First-principles data

According to DFT (LDA), fluorine (#69) (pressure: 3 GPa) has an atomic volume of 10 Å³/atom. According to r²SCAN+rVV10, RuPt₄ (#166) has an atomic volume of 15 Å³/atom.